{"formula": "magnesium zinc selenide MgZnSe2", "sg": "P-4m2", "case": "substitutional Sn on the Mg site, atomically ordered alloy", "xc": "HSE06 hybrid DFT", "r_min(Sn–Se), charge state q = +2 [angstrom]": 2.53, "off-center distance of the Sn dopant, charge state +2 [angstrom]": 0.01, "r_min(Sn–Se), charge state q = 0 [angstrom]": 2.82, "off-center distance of the Sn dopant, charge state 0 [angstrom]": 0.02}